First-principles data

We ran MACE-MPA-0 (machine-learned potential) on La4PTe2Se (P2/m) and found that its lowest optical phonon at the zone centre (negative if imaginary) is 61.29 cm⁻¹. When C<sub>26</sub>H<sub>10</sub>F<sub>2</sub>N<sub>4</sub>S<sub>2</sub> (#2) (at p = 3 GPa) is calculated with LDA, the hole mass (harmonic mean over directions) is 1.567 m_e. When Cs2KYBr6 (Fm-3m) (+2.4% biaxial strain in the (001) plane) is calculated with PBEsol (remark: doubtful), the hole mass (harmonic mean over directions) is 1.788 m_e. When AuCs<sub>2</sub>P (#63) is calculated with HSE06, the bulk modulus is 17 GPa. We ran PBEsol on Cs<sub>3</sub>PoF (#221) and found that its mean electron effective mass is 0.19 electron masses. When Ru<sub>2</sub>ZrHfN<sub>4</sub> (#156) is calculated with HSEsol, the calculated band gap is 0.00 eV. We ran MS2 on CClN (I4mm) (at 1.5 GPa) (remark: doubtful) and found that its hole mass (harmonic mean over directions) is 1.462 m_e. We ran r²SCAN on Ru2NiSn3 (Cmmm) and found that its elastic Debye temperature is 357.1 K.